Computed values

| formula | symmetry | case | functional | remark | result | experimental value |
|---|---|---|---|---|---|---|
| SrCa5O6 | C2/m | -1.5% biaxial strain in the (001) plane, other dimensions held | N12 | - | theoretical band gap 3.55 eV | - |
| zinc tantalate | C2/m | on the lattice of CdTa2O6 | MS-B86bl | - | theoretical band gap 3.96 eV | unstrained ZnTa2O6 (Pbcn): band gap = 4.36 eV |
| Y3HfZn4 | P4/mmm | - | DFT (PBEsol) | - | elastic constant C33 108.8 GPa; elastic constant C44 53.69 GPa; Poisson's ratio (Hill average) 0.299; longitudinal speed of sound in a polycrystal 4.194 km/s; transverse speed of sound in a polycrystal 2.245 km/s; elastic Debye temperature 272.5 K | - |
| RuCo2Ni2 | R-3m | +0.8% biaxial strain in the (0001) plane | HISS | - | theoretical band gap 0.00 eV | - |
| Au2GeO3 | Cc | - | DFT (PBEsol) | - | formation energy -0.59 eV/atom | - |
| ScAgAl | Amm2 | - | hybrid DFT (HSE06) | - | volume 19.0 Å³/atom | - |
| SrMg5N2Sb2 | I4/mmm | - | N12 | - | elastic Debye temperature 445.7 K | - |
| CsRbTeF6 | P3 | +1% biaxial strain in the (0001) plane, other dimensions held | DFT (r2SCAN) | - | lowest optical phonon at the zone centre (negative if imaginary) 39.20 cm⁻¹; mean electronic relative permittivity 2.333; long-wavelength refractive index (mean over directions) 1.527; birefringence (extraordinary less ordinary index) -0.053 | - |
| WNb | Fd-3m | - | DFT (r2SCAN) | - | theoretical band gap 0.00 eV | - |
| VFe4AlPb2 | R-3m | - | DFT (PBEsol) | - | bulk modulus 188 GPa | - |
| TiSnPtS6 | R3 | at 8 GPa | HSE06+D3(BJ) | - | volume 17.2 Å³/atom | - |
| Sr4Cu2N | I4/mmm | - | r2SCAN+SOC | - | density of states within about 0.2 eV of the Fermi level 0.503 states/eV per atom | - |
| Ba2HFI2 | P-4m2 | -0.8% uniaxial strain along [110] | DFT (PBEsol) | - | volume 27.4 Å³/atom | - |
| In2Ga2PAs3 | R3m | at 1 GPa | hybrid DFT (HSE06) | - | theoretical band gap 0.66 eV | - |
| CuBiIn4 | P4/mmm | - | MACE-MPA-0 (machine-learned potential) | - | volume 27.6 Å³/atom | - |
| Cu2CrInO4 | C2/m | - | DFT (PBEsol) | not the ground state | formation energy -1.24 eV/atom | - |